DFT results

the reaction Al(CH3)Br2* → Al(CH3)Br* + Br* on Al-terminated Al3Ti(110)
functional: rev-vdW-DF2
length of the breaking Al-Br bond in the transition state: 3.27 angstrom
magnitude of the TS imaginary frequency with the slab atoms held fixed: 42 cm-1
net Bader charge of the adsorbate at the transition state: -1.20 e
ZPE correction to Ea,fwd: -0.01 eV

AlBrCl(a) → AlCl(a) + Br(a) on the Al-terminated (110) face of Al3Ta
functional: rev-vdW-DF2
length of the breaking Al-Br bond in the transition state: 5.00 angstrom
magnitude of the TS imaginary frequency with the slab atoms held fixed: 16 cm-1
net Bader charge of the adsorbate at the transition state: -0.72 e
ZPE correction to Ea,fwd: -0.01 eV

surface reaction AlBr2Cl* → AlBrCl* + Br* on the Al-terminated γ-TiAl(110) surface
functional: rev-vdW-DF2
length of the breaking Al-Br bond in the transition state: 3.07 angstrom
magnitude of the TS imaginary frequency with the slab atoms held fixed: 47 cm-1
net Bader charge of the adsorbate at the transition state: -1.45 e
ZPE correction to Ea,fwd: -0.01 eV